{"compound": "Re4PS8Br2", "space_group": "P-1", "method": "r²SCAN+rVV10", "magnetic moment per atom [Bohr magnetons per atom]": 0.0}
{"compound": "PbLa2Se4", "space_group": "I-42d", "method": "HSEsol", "magnetic moment per atom [Bohr magnetons per atom]": 0.0}